{"compound": "tetragonal BaCaHf2O6", "space_group": "P4/mmm, no. 123", "method": "MACE-MPA-0 (machine-learned potential)", "remark": "without LO-TO splitting", "highest Γ-point phonon frequency [cm⁻¹]": 790}
{"compound": "MoSTe", "system": "sheet, +3% biaxial strain in its plane", "method": "Stillinger-Weber (force field)", "remark": "without LO-TO splitting", "highest Γ-point phonon frequency [cm⁻¹]": 479}
{"compound": "trigonal Ta2WCrP4", "space_group": "P3m1, no. 156", "method": "SevenNet-l3i5 (machine-learned potential)", "remark": "without LO-TO splitting", "highest Γ-point phonon frequency [cm⁻¹]": 417}
{"compound": "hexagonal Hf2MoNbN4", "space_group": "P-6m2, no. 187", "method": "PET-MAD-S 1.6 (machine-learned potential)", "remark": "without LO-TO splitting", "highest Γ-point phonon frequency [cm⁻¹]": 669}
{"compound": "orthorhombic ZrW3Si4", "space_group": "Pmm2, no. 25", "method": "PET-OMat-S (machine-learned potential)", "remark": "doubtful: it relaxed to a cell whose proportions differ from the given one's by over 8%; without LO-TO splitting", "highest Γ-point phonon frequency [cm⁻¹]": 420}
{"compound": "4H-germanium carbide", "system": "+1% biaxial strain in the (0001) plane", "method": "LDA", "remark": "without LO-TO splitting", "highest Γ-point phonon frequency [cm⁻¹]": 787}
{"compound": "orthorhombic hafnium germanate", "space_group": "Cmmm, no. 65", "method": "GGA-PBE", "remark": "without LO-TO splitting", "highest Γ-point phonon frequency [cm⁻¹]": 763}
{"compound": "tetragonal ordered PbSe0.5Te0.5", "space_group": "P4/mmm, no. 123", "system": "+1.5% uniaxial strain along [110]", "method": "r²SCAN", "remark": "without LO-TO splitting", "highest Γ-point phonon frequency [cm⁻¹]": 78}
{"compound": "rutile titania", "space_group": "P42/mnm, no. 136", "method": "r²SCAN", "remark": "without LO-TO splitting", "highest Γ-point phonon frequency [cm⁻¹]": 812, "measured": "highest zone-centre phonon = 826 cm⁻¹ (rutile, single crystal, B2g mode)"}
{"compound": "Ga2BAs3", "space_group": "P3m1", "method": "GGA-PBE", "remark": "without LO-TO splitting", "highest Γ-point phonon frequency [cm⁻¹]": 607}
{"compound": "InScO3", "space_group": "R-3", "method": "GGA-PBEsol", "remark": "without LO-TO splitting", "highest Γ-point phonon frequency [cm⁻¹]": 616}
{"compound": "tin(IV) sulfide", "system": "nanosheet", "method": "PET-OMAD-S (machine-learned potential)", "remark": "without LO-TO splitting", "highest Γ-point phonon frequency [cm⁻¹]": 351}